Calculated properties

compound	space group	case	theory	remark	result
CsCl-type PdCu	-	-	LDA	-	mean Fermi velocity 3.713 10⁵ m/s; shear modulus (Hill average) 56.37 GPa; Young's modulus (Hill average) 154.9 GPa; elastic constant C11 231.4 GPa; elastic constant C12 191.3 GPa; elastic constant C44 109.0 GPa
Al$_{2}$CuIr	P$\bar{6}$m2	lattice parameters set to AgCuAl$_{2}$ values	r2SCAN	doubtful	mean Fermi velocity 5.157 10⁵ m/s